First-principles data

gas-phase ion-pair formation e⁻ + SnH3(SiMe3) → SnH3⁻ + SiMe3⁺ + e⁻ by ωB97M-V//ωB97X-D3(BJ) (remark: not checked against measurements) => thermochemical reaction threshold ΔE(0 K) 7.18 eV
ZrO2 + 6.25 at.% Al (cation basis), orthorhombic Pbca, antipolar, with 1.56% of O sites empty to balance the dopant charge, εxx = εyy = +2% referred to the polar phase's (001) plane, this phase's own lowest-energy orientation, one SQS realization, Zr30Al2O63 by LDA (remark: not checked against measurements) => shortest axis of the pseudocubic unit cell 4.891 angstrom, intermediate pseudocubic lattice constant 5.100 angstrom, length of the longest pseudocubic cell edge 5.293 angstrom
an O vacancy in amorphous Ga2O3, 180-atom sample no. 7 by HSE06 (relaxed in HSE06) + transition-state theory with r2SCAN prefactors (remark: a learned potential made the glass; not checked against measurements; corrected for the glass's own relaxation) => log₁₀ D_eff (cm² s⁻¹) at 100 °C, accounting for trapping in charge state 0, with the Fermi level at the conduction-band minimum -28.5, log₁₀ D_eff (cm² s⁻¹) at 200 °C, accounting for trapping in charge state 0, with the Fermi level at the conduction-band minimum -22.5, log₁₀ D_eff (cm² s⁻¹) at 300 °C, accounting for trapping in charge state 0, with the Fermi level at the conduction-band minimum -18.6, log₁₀ D_eff (cm² s⁻¹) at 400 °C, accounting for trapping in charge state 0, with the Fermi level at the conduction-band minimum -15.8
HCl adsorbed at the a-HfO2 surface with an F density of 6.7 per nm², molecular adsorbate, areal density 0.84 nm⁻² by RPBE-D3//r2SCAN+rVV10 (remark: not checked against measurements; one small patch, and a learned potential made the glass; the surface is metastable, as it has a lower form; at best metastable, as a reacted form is lower in r2SCAN+rVV10) => energy of adsorption, negative when adsorption is favorable -0.38 eV
C at the bcc Mo Σ11 (113)[1-10] symmetric tilt boundary, energetically preferred interstitial position, 0.99 nm² of boundary area per solute atom by r2SCAN (remark: this method missed its lab check) => segregation energy from interstitial solution in bulk molybdenum (negative when the solute is bound) -3.07 eV
reaction Ni(iPr-amd)2(g) + 2 SiH3CH3(g) → NiSi2(s) + 2 CH3CH(CH3)NC(CH3)NC(CH3)CH3(g) + 3 H2(g) + 2 CH4(g), iPr-amd: N,N'-diisopropylacetamidinate by rev-vdW-DF2 (remark: this method missed its lab check, putting depositions too far uphill) => electronic energy change of the reaction, ΔE -1.13 eV, Gibbs free energy change at 200 °C for gaseous reactants and products each at 1 bar -4.00 eV, Gibbs free energy change at 300 °C for gaseous reactants and products each at 1 bar -4.53 eV, Gibbs free energy change at 400 °C for gaseous reactants and products each at 1 bar -5.06 eV
MnO3Cl⁻(g) → MnO3(g) + Cl⁻(g) by ωB97M-V//ωB97X-D3(BJ) (remark: not checked against measurements; unsure, as CCSD(T) disagrees; the double hybrid and the other functionals disagree) => energy of dissociation at 0 K 2.64 eV
gaseous V(SH)3, name: tris(sulfanyl)vanadium by r2SCAN-D4//ωB97X-D3(BJ) (remark: the singlet is spin-contaminated, so the true gap is probably about twice this) => relative electronic energy of the singlet (triplet = 0) 0.42 eV
polar orthorhombic (Pca21) Hf0.5Zr0.5O2 with Al on 12.5% of the cation sites, Ce on 6.25% of the cation sites and compensating vacancies on 3.12% of the O sites, stress-free, one quasi-random Hf13Zr13Al4Ce2O62 cell by r2SCAN+rVV10 => mean atomic charge of Al from Bader analysis 2.59 e, mean atomic charge of Hf from Bader analysis 2.72 e, mean atomic charge of Zr from Bader analysis 2.69 e, mean atomic charge of Ce from Bader analysis 2.39 e, mean atomic charge of O from Bader analysis -1.38 e
an O vacancy in amorphous InGaZnO4 (cooled at 3 K/ps), 168-atom sample no. 6, Fermi level at the conduction band minimum, against ½O2 by HSE06 (relaxed in HSE06) (remark: a learned potential made the glass; not checked against measurements) => formation plus migration energy for long-range diffusion, from the lowest-energy site, charge state +2 3.70 eV
amorphous SiO2 surface with 1.4 free OH/nm², etch step (*O)3SiF + HCl(g) → (*O)2SiClF + *OH (HCl breaking the Si-O back bond), at the Si atom initially bonded to one F (1.58 Å) and three O (1.63, 1.63, 1.65 Å), 1.65 Å bond cleaved, 1.45 nm² surface cell by transition-state theory on HSE06-D3(BJ)//r2SCAN+rVV10 (remark: r2SCAN+rVV10 missed its lab check on barriers; one patch of a glass that a learned potential made; one site of one small amorphous model; other bonds change too; the surface is metastable, as it has a lower form) => log₁₀ of the barrier-crossing rate (s⁻¹ per free site) from the gas phase at 25 °C and 1 Torr -14.8, log₁₀ of the barrier-crossing rate (s⁻¹ per free site) from the gas phase at 250 °C and 1 Torr -7.5, log₁₀ of the barrier-crossing rate (s⁻¹ per free site) from the gas phase at 600 °C and 1 Torr -3.6, base-10 logarithm of the first-order rate constant in s⁻¹ for reaction of the adsorbed reactant at 25 °C -12.0, base-10 logarithm of the first-order rate constant in s⁻¹ for reaction of the adsorbed reactant at 250 °C -1.7, base-10 logarithm of the first-order rate constant in s⁻¹ for reaction of the adsorbed reactant at 600 °C 3.8
aqueous conversion of [Ta(C2H4O2)(OH)3(H2O)] (distorted octahedral, singlet, ligand bound by 2 alcohol O) to [Ta(C2H5O2)(OH)4] (octahedral, singlet, ligand bound by 1 alcohol O and 1 alcohol OH, protonated at coordinated alcohol O), balanced by liquid water; ligand, in any protonation state: ethylene glycol by ωB97M-V/SMD//B3LYP-D4 with no outer waters (remark: not checked against measurements) => standard free energy change ΔG° at 25 °C 6.4 kJ mol⁻¹